| Crystal | System | Functional | Remark | Adsorption energy of the pre-reaction complex (negative if exothermic) [eV] | Reaction energy ΔEr (product relative to isolated reactants) [eV] |
|---|---|---|---|---|---|
| amorphous SiO2 with 4.1 F per nm² | etch step (*O)2SiF2 + NF3(g) → (*O)SiF3 + *ONF2 (NF3 breaking the Si-O back bond), at the Si that starts bonded to F at 1.56, F at 1.58, O at 1.60 and O at 1.61 Å, whose 1.61 Å bond breaks, 1.45 nm² cell | HSE06-D3(BJ)//r2SCAN+rVV10 with a CCSD(T) cluster correction | not checked against measurements; one patch of a glass that a learned potential made; one site of one small amorphous model; the surface is metastable, as it has a lower form | -0.20 | -0.29 |